First-principles data

HZO (HfZrO₄) (space group P4̄m2) by DFT (PBE) (remark: doubtful) -> wavenumber of the lowest-lying optical phonon at the Brillouin zone centre (negative if imaginary) 54.33 cm⁻¹
Nb3RuN4 (space group P3m1), +1.5% biaxial strain in the (0001) plane by r2SCAN meta-GGA -> DOS within ~0.2 eV of E_F 0.421 states/eV per atom
CuMnSb (space group I4̄m2), +1% uniaxial strain parallel to [110] by DFT (PBE) -> avg. transverse strain ε_T -0.392 %
HgZn₇Te₈ (space group Pm), -1.5% biaxial strain parallel to (010) by r2SCAN meta-GGA -> hole conductivity effective mass (directional harmonic mean) 0.243 m_e, strain energy per atom 4.118 meV/atom, mean biaxial stress (tension positive) -1.449 GPa